Benchmark for C2/c clinoferrosilite (FeSiO3)

Bulk modulus
- calculated, r²SCAN+U: 83 GPa
- measured: 113 GPa (clinoferrosilite, C2/c, single crystal, isothermal, third-order Birch-Murnaghan fit, high-pressure phase extrapolated to zero pressure, high-pressure single-crystal XRD)